Computed values

Zn2AsBr, two-dimensional crystal; PBE; calculated HOMO-LUMO energy gap ΔEHL 0.136 eV; calculated largest eigenvalue gap in the neighborhood of the Fermi level 0.685 eV
Sn2Si4C3Ge3 (space group #156), substitutional In on the Sn site (InSn) (4-fold site), 1 out of 6; PBEsol; calculated HOMO-LUMO energy gap ΔEHL 0.000 eV
W2Mo2S5Se3 (space group #156), neutral W monovacancy (VW) (next to 6 S), calculated in a cell of 36 atoms; LDA; calculated HOMO-LUMO energy gap ΔEHL 0.000 eV
ordered Sn0.25Si0.75O2 (space group #5), neutral Si monovacancy (VSi) (site 2 of 2), calculated in a cell of 24 atoms; HSE06@PBE; calculated HOMO-LUMO energy gap ΔEHL 2.085 eV; net magnetic moment of the simulation cell (spin only) 4 μ_B; highest spin magnetic moment among all atomic sites 0.557 μ_B